{"compound": "polar orthorhombic (Pca21) Hf0.5Zr0.5O2 with Ce on 6.25% of the cation sites", "system": "(001) film at 0% biaxial strain, one quasi-random Hf15Zr15Ce2O64 cell", "method": "HSE06 on r2SCAN+rVV10 geometries", "remark": "not checked against measurements", "computed band gap (counting any defect levels) [eV]": 3.99}
{"compound": "wurtzite Ga₀.₇₅Sc₀.₂₅N doped with 16.7% Gd on the cation sites", "system": "cell and ions relaxed to zero stress, single Ga₂₈Sc₁₂Gd₈N₄₈ SQS cell", "method": "HSE06 on r2SCAN+rVV10 geometries", "remark": "this method missed its lab check; 4f levels left out", "computed band gap (counting any defect levels) [eV]": 3.31}
{"compound": "ZrO₂, tetragonal, S.G. P42/nmc, cation sites 12.5% In and 12.5% Nb", "system": "cell and ions relaxed to zero stress, single Zr₂₄In₄Nb₄O₆₄ SQS cell", "method": "HSE06 on r2SCAN+rVV10 geometries", "remark": "not checked against measurements", "computed band gap (counting any defect levels) [eV]": 4.82}
{"compound": "vacancy-compensated Al-doped ZrO₂ (monoclinic, P21/c) with 6.25% Al on cation sites and 1.56% vacancies on O sites", "system": "cell and ions relaxed to zero stress, single Zr₃₀Al₂O₆₃ SQS cell", "method": "GGA-PBEsol", "remark": "not checked against measurements", "computed band gap (counting any defect levels) [eV]": 3.58}
{"compound": "zinc blende Al0.75Sc0.25N with Zn on 12.5% of the cation sites and compensating vacancies on 4.17% of the N sites", "system": "stress-free, one quasi-random Al30Sc12Zn6N46 cell", "method": "GGA-PBEsol", "remark": "the same calculation in HSE06 missed its lab check", "computed band gap (counting any defect levels) [eV]": 1.04}
{"compound": "polar orthorhombic (Pca21) ZrO₂ with In on 6.25% of the cation sites and Ta on 6.25% of the cation sites", "system": "unstressed, one Zr₂₈In₂Ta₂O₆₄ SQS, uniform polarization inversion, polar → tetragonal → reversed polar", "method": "HSE06 on r2SCAN+rVV10 geometries", "computed band gap (at the transition state) [eV]": 5.46}
{"compound": "MoSe₂/WSe₂/WSe₂ trilayer with AbA BaB AcA stacking (bottom to top)", "system": "sites labeled bottom to top, uppercase for anions and lowercase for cations, strained to the same lattice parameter", "method": "DFT-LDA", "remark": "not checked against measurements", "computed band gap [eV]": 0.99}
{"compound": "Al-doped antipolar orthorhombic Pbca HfO₂ with 6.25% Al on the cation sites and 1.56% charge-compensating O vacancies on the O sites", "system": "epitaxially strained to the (001) plane of the polar phase at +3% biaxial strain, in its own lowest-energy orientation, single Hf₃₀Al₂O₆₃ SQS", "method": "HSE06 on r2SCAN+rVV10 geometries", "remark": "not checked against measurements", "computed band gap (counting any defect levels) [eV]": 5.38}